baddeleyite (O2Zr), substitutional yttrium impurity at the zirconium site neighboring a substitutional chlorine impurity at the oxygen site (Y_Zr–Cl_O), charge +1, spin 1/2, on the O site with 3 Zr at a mean 2.09 Å, about C1 symmetry, nucleus: O with 4 Zr at 2.17 to 2.28 Å, 2.82 Å from the atom with the most spin | DD-PBE0 on HSE06 geometries (remark: this charge is never the stable one) | ¹⁷O Fermi contact term -4.39 MHz | ¹⁷O dipolar hyperfine coupling T (A∥ = a_iso + 2T) -4.17 MHz | ¹⁷O quadrupolar coupling constant C_Q -0.94 MHz | spin-up minus spin-down electron count in the atom's Voronoi cell 0.022 electrons
MgO, substitutional cadmium impurity at the magnesium site (Cd_Mg), charge +1, spin 1/2, about D2h symmetry, nucleus: O with 6 Mg at 2.07 to 2.12 Å, 2.94 Å from the atom with the most spin, mean of 4 alike | PBEsol on HSE06 geometries | ¹⁷O Fermi contact term -0.42 MHz | ¹⁷O dipolar hyperfine coupling T (A∥ = a_iso + 2T) -1.86 MHz | ¹⁷O quadrupolar coupling constant C_Q 0.14 MHz | spin-up minus spin-down electron count in the atom's Voronoi cell 0.011 electrons
anatase O2Ti, substitutional yttrium impurity at the titanium site neighboring a substitutional yttrium impurity at the titanium site (Y_Ti–Y_Ti), charge -1, spin 1/2, about C1 symmetry, nucleus: O with 3 Ti at 1.91 to 2.01 Å, 2.59 Å from the atom with the most spin | DD-PBE0 on HSE06 geometries | ¹⁷O Fermi contact term -12.9 MHz | ¹⁷O dipolar hyperfine coupling T (A∥ = a_iso + 2T) -9.67 MHz | ¹⁷O quadrupolar coupling constant C_Q 1.24 MHz | spin-up minus spin-down electron count in the atom's Voronoi cell 0.056 electrons
HfO4Zr (Pc, no. 7), substitutional titanium impurity at the hafnium site neighboring a substitutional aluminum impurity at the zirconium site (Ti_Hf–Al_Zr), polar orthorhombic phase, Hf and Zr in alternate (001) planes, charge -2, spin 1/2, about C1 symmetry, nucleus: O with 1 Ti at 2.11 Å, 2 Zr at 2.15 to 2.31 Å and 1 Hf at 2.18 Å, 2.11 Å from the atom with the most spin | PBEsol on HSE06 geometries | ¹⁷O Fermi contact term 3.30 MHz | ¹⁷O dipolar hyperfine coupling T (A∥ = a_iso + 2T) -1.90 MHz | ¹⁷O quadrupolar coupling constant C_Q -1.00 MHz | spin-up minus spin-down electron count in the atom's Voronoi cell 0.017 electrons
zircon-type O4SiZr, substitutional phosphorus impurity at the silicon site neighboring a substitutional fluorine impurity at the oxygen site (P_Si–F_O), charge +1, spin 1/2, about Cs symmetry, nucleus: O with 1 P at 1.54 Å and 2 Zr at 2.22 to 2.41 Å, 1.54 Å from the atom with the most spin, mean of 2 alike | HSE (remark: this charge is never the stable one) | ¹⁷O Fermi contact term -36.3 MHz | ¹⁷O dipolar hyperfine coupling T (A∥ = a_iso + 2T) -15.9 MHz | ¹⁷O quadrupolar coupling constant C_Q -5.26 MHz | asymmetry parameter η 0.45 | spin-up minus spin-down electron count in the atom's Voronoi cell 0.088 electrons | s contribution to the site's PAW-sphere spin magnetisation 0.004 electrons
monoclinic HfO2 (P21/c, no. 14), interstitial copper atom neighboring a substitutional strontium impurity at the hafnium site (Cu_i–Sr_Hf), charge 0, spin 1/2, about C1 symmetry, nucleus: O with 1 Cu at 1.92 Å and 3 Hf at 2.13 to 2.20 Å, 1.92 Å from the atom with the most spin | HSE | ¹⁷O Fermi contact term -34.1 MHz | ¹⁷O dipolar hyperfine coupling T (A∥ = a_iso + 2T) -17.0 MHz | ¹⁷O quadrupolar coupling constant C_Q -3.05 MHz | asymmetry parameter η 0.58 | spin-up minus spin-down electron count in the atom's Voronoi cell 0.092 electrons | s contribution to the site's PAW-sphere spin magnetisation 0.004 electrons
OZn, substitutional magnesium impurity at the zinc site neighboring a substitutional silver impurity at the zinc site (Mg_Zn–Ag_Zn), charge +1, spin 1, about C1 symmetry, nucleus: O with 1 Mg at 1.93 Å, 2 Zn at 1.98 to 2.00 Å and 1 Ag at 2.09 Å, 2.09 Å from the atom with the most spin | DD-PBE0 on HSE06 geometries | ¹⁷O Fermi contact term -9.04 MHz | ¹⁷O dipolar hyperfine coupling T (A∥ = a_iso + 2T) -11.7 MHz | spin-up minus spin-down electron count in the atom's Voronoi cell 0.174 electrons
bixbyite In2O3, substitutional beryllium impurity at the indium site (Be_In), charge +1, spin 1, on the In site with 6 O at a mean 2.19 Å, about C1 symmetry, nucleus: O with 4 In at 2.16 to 2.29 Å, 2.62 Å from the atom with the most spin | PBEsol on HSE06 geometries (remark: a lower, rearranged state exists) | ¹⁷O Fermi contact term -5.29 MHz | ¹⁷O dipolar hyperfine coupling T (A∥ = a_iso + 2T) -13.3 MHz | ¹⁷O quadrupolar coupling constant C_Q -1.97 MHz | spin-up minus spin-down electron count in the atom's Voronoi cell 0.168 electrons
α-Al2O3, substitutional rhenium impurity at the aluminum site (Re_Al), charge +1, spin 3/2, about C3 symmetry, nucleus: O with 3 Al at 1.88 to 2.07 Å and 1 Re at 2.02 Å, 2.02 Å from the atom with the most spin, mean of 3 alike | PBEsol on HSE06 geometries | ¹⁷O Fermi contact term -0.99 MHz | ¹⁷O dipolar hyperfine coupling T (A∥ = a_iso + 2T) 2.18 MHz | ¹⁷O quadrupolar coupling constant C_Q 2.63 MHz | spin-up minus spin-down electron count in the atom's Voronoi cell 0.093 electrons
GaInO4Zn (P2/m, no. 10), substitutional tungsten impurity at the indium site neighboring a substitutional magnesium impurity at the zinc site (W_In–Mg_Zn), Ga and Zn ordered in rows, charge +1, spin 1, on the In site with 6 O at a mean 2.19 Å, about C1 symmetry, nucleus: O with 1 W at 2.02 Å, 1 Mg at 2.05 Å and 2 In at 2.20 to 2.26 Å, 2.02 Å from the atom with the most spin | HSE (remark: sensitive to the k-mesh) | ¹⁷O Fermi contact term -1.36 MHz | ¹⁷O dipolar hyperfine coupling T (A∥ = a_iso + 2T) -2.93 MHz | ¹⁷O quadrupolar coupling constant C_Q 1.77 MHz | asymmetry parameter η 0.32 | spin-up minus spin-down electron count in the atom's Voronoi cell 0.050 electrons | site-projected net spin of p character (PAW sphere) 0.005 electrons
monoclinic Ga2O3, substitutional vanadium impurity at the gallium site, charge 0, spin 1, on the Ga site with 6 O at a mean 2.00 Å, about Cs symmetry, nucleus: O with 2 Ga at 1.84 Å and 1 V at 1.95 Å, 1.95 Å from the atom with the most spin | DD-PBE0 on HSE06 geometries | ¹⁷O Fermi contact term 3.93 MHz | ¹⁷O dipolar hyperfine coupling T (A∥ = a_iso + 2T) 1.42 MHz | ¹⁷O quadrupolar coupling constant C_Q 4.96 MHz | spin-up minus spin-down electron count in the atom's Voronoi cell 0.008 electrons
tetragonal O3SrTi (I4/mcm, no. 140), substitutional technetium impurity at the titanium site (Tc_Ti), charge -1, spin 1, about C2h symmetry, nucleus: O with 2 Ti at 1.91 to 2.00 Å and 2 Sr at 2.65 to 2.71 Å, 4.42 Å from the atom with the most spin, mean of 4 alike | HSE (remark: some of the distortion may be the host's own) | ¹⁷O Fermi contact term -0.57 MHz | ¹⁷O dipolar hyperfine coupling T (A∥ = a_iso + 2T) -0.35 MHz | ¹⁷O quadrupolar coupling constant C_Q -1.09 MHz | asymmetry parameter η 0.06 | spin-up minus spin-down electron count in the atom's Voronoi cell 0.002 electrons | site-projected net spin of p character (PAW sphere) 0.004 electrons
tetragonal rutile O2Sn, substitutional zinc impurity at the tin site neighboring a substitutional nitrogen impurity at the oxygen site (Zn_Sn–N_O), charge -2, spin 1/2, about C2v symmetry, nucleus: O with 3 Sn at 2.02 to 2.10 Å, 2.7 Å from the atom with the most spin | DD-PBE0 on HSE06 geometries | ¹⁷O Fermi contact term 8.29 MHz | ¹⁷O dipolar hyperfine coupling T (A∥ = a_iso + 2T) -1.18 MHz | ¹⁷O quadrupolar coupling constant C_Q 6.05 MHz | spin-up minus spin-down electron count in the atom's Voronoi cell -0.001 electrons
hexagonal La2O3 (P-3m1, no. 164), substitutional germanium impurity at the lanthanum site (Ge_La), charge -2, spin 1/2, about C1 symmetry, nucleus: O with 5 La at 2.39 to 2.81 Å, 3.43 Å from the atom with the most spin | DD-PBE0 on HSE06 geometries (remark: this charge is never the stable one) | ¹⁷O Fermi contact term -9.36 MHz | ¹⁷O dipolar hyperfine coupling T (A∥ = a_iso + 2T) -2.37 MHz | ¹⁷O quadrupolar coupling constant C_Q 1.61 MHz | spin-up minus spin-down electron count in the atom's Voronoi cell 0.024 electrons
rutile GeO2 (P42/mnm, no. 136), substitutional silicon impurity at the germanium site neighboring a substitutional arsenic impurity at the germanium site (Si_Ge–As_Ge), charge 0, spin 1/2, about C2v symmetry, nucleus: O with 2 Ge at 1.86 to 1.88 Å and 1 As at 1.95 Å, 1.95 Å from the atom with the most spin, mean of 2 alike | PBEsol on HSE06 geometries (remark: this charge is never the stable one) | ¹⁷O Fermi contact term -100 MHz | ¹⁷O dipolar hyperfine coupling T (A∥ = a_iso + 2T) -8.64 MHz | ¹⁷O quadrupolar coupling constant C_Q 8.00 MHz | spin-up minus spin-down electron count in the atom's Voronoi cell 0.061 electrons
bixbyite O3Y2, substitutional iron impurity at the yttrium site (Fe_Y), charge -2, spin 3/2, on the Y site with 6 O at a mean 2.28 Å, about C1 symmetry, nucleus: O with 4 Y at 2.23 to 2.30 Å, 3.77 Å from the atom with the most spin | DD-PBE0 on HSE06 geometries | ¹⁷O Fermi contact term 2.61 MHz | ¹⁷O dipolar hyperfine coupling T (A∥ = a_iso + 2T) 0.33 MHz | ¹⁷O quadrupolar coupling constant C_Q -0.65 MHz | spin-up minus spin-down electron count in the atom's Voronoi cell -0.028 electrons